At the HSE06+D3(BJ) level, a near-interface W vacancy in the hBN/1L WSe2 heterostructure (3.2 Å into monolayer WSe2 from interface 2, site bonded to 6 Se) (remark: one site in one model; one charge is only metastable; includes a wider rearrangement of the stack; the carrier is trapped on other atoms nearby; not converged with the cell's size; this method missed its lab check) shows a transition level above valence band of monolayer WSe2 (-2/-3) of 1.89 eV, a transition level below conduction band of monolayer WSe2 (-2/-3) of -0.14 eV, a transition level above valence band of h-BN (-2/-3) of 3.42 eV and a transition level below conduction band of h-BN (-2/-3) of 2.11 eV.
At the HISS level, a Se vacancy with added Cl near the interface of amorphous HfO2 on monolayer WSe2 (1.6 Å into the monolayer WSe2 from interface 1) (remark: one site in one model; a metastable level in HSE06; the same calculation in HSE06 missed its lab check) shows a transition level above valence band of monolayer WSe2 (+1/0) of 1.15 eV.
According to HSE06+D3(BJ), a selenium vacancy with an added oxygen atom near the interface of amorphous Al2O3 on monolayer WSe2 (within 1L WSe2, 1.6 Å away from interface no. 1) (remark: one site in one model; one charge is only metastable; includes a wider rearrangement of the stack; this method missed its lab check) has a transition level above valence band of monolayer WSe2 (0/-1) of 1.88 eV.